DFT results

PBEsol gives FeRhCo2(100) surface (I-4m2) (thickness t = 5.4 Å) a DOS near EF (about ±0.2 eV) of 1.349 states/eV per atom, a spin polarisation in the vicinity of the Fermi level of -48.09 % and a largest local magnetic moment (spin contribution) of 3.009 μ_B.

TM predicts that SnBiSe3 (P21/m) has a DOS near EF (about ±0.2 eV) of 0.384 states/eV per atom.

r2SCAN predicts that NiBi4 (P4/nbm) (remark: doubtful) has a DOS near EF (about ±0.2 eV) of 0.462 states/eV per atom.

rev-vdW-DF2 predicts that Ti3MoC4 (R-3m) has a DOS near EF (about ±0.2 eV) of 0.295 states/eV per atom.

vdW-DF3-opt1 predicts that Ru5Ni2(10-11) surface (R-3m) (thickness t = 11.4 Å) has a DOS near EF (about ±0.2 eV) of 1.329 states/eV per atom.

PBEsol gives Sr2MgRhO6(100) surface (I4/m) (thickness t = 11.0 Å) (remark: not the ground state; doubtful) a DOS near EF (about ±0.2 eV) of 0.438 states/eV per atom, a spin polarisation in the vicinity of the Fermi level of 6.84 % and a largest local magnetic moment (spin contribution) of 1.016 μ_B.

r2SCAN predicts that a thin (10-11)-oriented layer of Cr8Ru5 (approximately 8 Å thick, with Mo on the outermost Cr sites) has a DOS near EF (about ±0.2 eV) of 1.079 states/eV per atom.

r2SCAN gives the (001) surface of Mg5Pt6Al (Immm) (6.2 Å film) a DOS near EF (about ±0.2 eV) of 0.376 states/eV per atom.

r2SCAN+rVV10 predicts that Sr2TcO4(001) surface (I4/mmm) (thickness t = 19.2 Å) has a DOS near EF (about ±0.2 eV) of 0.316 states/eV per atom.

r2SCAN predicts that Zr2Ta2MoC5(010) surface (Imm2) (thickness t = 6.8 Å) has a DOS near EF (about ±0.2 eV) of 0.310 states/eV per atom.

PBEsol predicts that the (100) surface of Ta4Mo (I4/m) (14.6 Å film) has a DOS near EF (about ±0.2 eV) of 0.985 states/eV per atom.

PBEsol gives Mg2Ga(10-10) surface (P-62m) (thickness t = 14.0 Å) a DOS near EF (about ±0.2 eV) of 0.396 states/eV per atom.

PBEsol gives Zr3RhNi2Ga3(10-10) surface (P-62m) (thickness t = 12.0 Å) a DOS near EF (about ±0.2 eV) of 0.839 states/eV per atom.

rMS-RPBEl predicts that Y3NiCu2Al3(10-10) surface (P-62m) (thickness t = 18.0 Å) has a DOS near EF (about ±0.2 eV) of 0.801 states/eV per atom.

optB86b-vdW predicts that Hf2Se (P63/mmc) has a DOS near EF (about ±0.2 eV) of 0.395 states/eV per atom.

HSEsol gives Ir5Pt (Cmmm) a DOS near EF (about ±0.2 eV) of 0.771 states/eV per atom.

r2SCAN gives a (001) film of Pt3AgCu8 (about 13 Å thick ({111} on the underlying cubic axes), with Ni for the outermost Cu) (remark: doubtful: the cells may differ in a second way, such as a distortion that only some of them made, so their differences needn't come from the stated change) a DOS near EF (about ±0.2 eV) of 0.481 states/eV per atom.

HISS predicts that ScFe4Si2(001) surface (P42/mnm) (thickness t = 9.3 Å) has a DOS near EF (about ±0.2 eV) of 0.269 states/eV per atom, a spin polarisation in the vicinity of the Fermi level of 20.67 % and a largest local magnetic moment (spin contribution) of 3.111 μ_B.

AM05 gives the (10-10) surface of CaY2Cu6 (P6/mmm) (6.3 Å film) (remark: doubtful) a DOS near EF (about ±0.2 eV) of 0.765 states/eV per atom.

MS0 gives BaCoF6 (R-3m) a DOS near EF (about ±0.2 eV) of 0.750 states/eV per atom, a spin polarisation in the vicinity of the Fermi level of 11.20 % and a largest local magnetic moment (spin contribution) of 3.128 μ_B.

HSE12 predicts that Sn3Sb2As(100) surface (I4/mmm) (thickness t = 8.5 Å) has a DOS near EF (about ±0.2 eV) of 0.358 states/eV per atom.

r2SCAN+D3(BJ)-ATM gives TiTaO4(010) surface (P2/c) (thickness t = 16.9 Å) a DOS near EF (about ±0.2 eV) of 0.164 states/eV per atom, a spin polarisation in the vicinity of the Fermi level of 99.77 % and a largest local magnetic moment (spin contribution) of 0.724 μ_B.

PBEsol predicts that Ba2Pt6GaAs(11-20) surface (R-3m) (thickness t = 6.7 Å) (remark: doubtful: the average over energy may be far from the value at the Fermi level itself, and can even change the other way) has a DOS near EF (about ±0.2 eV) of 0.556 states/eV per atom.

HISS gives Sc2InS(11-20) surface (R-3m) (thickness t = 7.1 Å) a DOS near EF (about ±0.2 eV) of 0.495 states/eV per atom.

LDA gives V4MoIr5 (P4/mmm) a DOS near EF (about ±0.2 eV) of 0.983 states/eV per atom.

optB86b-vdW gives the (10-10) surface of Sc3RhAl3Sn2 (P-62m) (6.0 Å film) a DOS near EF (about ±0.2 eV) of 0.676 states/eV per atom.

r2SCAN predicts that AgSn (I4/m) has a DOS near EF (about ±0.2 eV) of 0.362 states/eV per atom.

r2SCAN predicts that a thin (10-10)-oriented layer of Ta2Co3Sn (≈13-Å-thick layer with the outermost Co substituted by Ir, indices in the ordered crystal's lattice basis) has a DOS near EF (about ±0.2 eV) of 1.088 states/eV per atom.

r2SCAN gives Pt4Pd5Zn(110) surface (Pmmm) (thickness t = 6.7 Å) a DOS near EF (about ±0.2 eV) of 1.576 states/eV per atom.

HSEsol predicts that Fe13Si2(001) surface (C2/m) (thickness t = 14.0 Å) has a DOS near EF (about ±0.2 eV) of 0.304 states/eV per atom, a spin polarisation in the vicinity of the Fermi level of -18.91 % and a largest local magnetic moment (spin contribution) of 3.269 μ_B.

LDA gives L21 TiCo2Si a DOS near EF (about ±0.2 eV) of 0.875 states/eV per atom, an average vF of 1.910 10⁵ m/s, a spin polarisation in the vicinity of the Fermi level of -10.33 % and a largest local magnetic moment (spin contribution) of 0.747 μ_B.

HSE06 predicts that TaMo(110) surface (I4/mmm) (thickness t = 8.0 Å) has a DOS near EF (about ±0.2 eV) of 0.765 states/eV per atom.